First-principles data

Compound; Symmetry; System; Theory; Remark; Bulk modulus B [GPa]
YRu; R-3m; -; PET-OMAD-S (machine-learned potential); -; 107
V2MoTiN4; P-6m2; -; PBEsol; -; 337
Ti6Ge2Ta; P-62m; -; PBEsol; -; 129
MnAu5; Amm2; -; PET-OMat-S (machine-learned potential); -; 126
CaIr2Pb7; I4/mmm; same cell size and shape as CaIr2In7; r2SCAN; -; 129
Mn2OsSi; F-43m; -; PBEsol; -; 272
TiZrBi; P4/nmm; -; PET-OMat-S (machine-learned potential); doubtful: the cell is unstable against strain in DFT; 79
Ba3Au4In2; C2/m; -; PET-OMAD-S (machine-learned potential); -; 46
RuCo3Si8; Cmmm; -; PET-OMat-S (machine-learned potential); -; 167
Ti2TaIr; Ama2; -; PET-MAD-S 1.6 (machine-learned potential); -; 167
Y2OsPt3Si4; P-4m2; -; r2SCAN; -; 180
CoRu2Pd; P4/mmm; -; MACE-MPA-0 (machine-learned potential); -; 258
FeBi2F8; C2/m; -; PET-OMat-S (machine-learned potential); -; 55
CdHg3S2Te2; R3m; -; MACE-MPA-0 (machine-learned potential); -; 39
Rb5AgO2Te; P4/mmm; -; PBEsol; -; 22
Ru3Co; Imm2; -; PBEsol; -; 320